## Heusler MnNi₂Ge, under an applied pressure of 5 GPa
SevenNet-0 (machine-learned potential) results
mean atomic volume: 11.8 Å^3/atom

## ordered Sn₀.₅Ge₀.₅S in P4/mmm, No. 123
LDA results
mean atomic volume: 20.9 Å^3/atom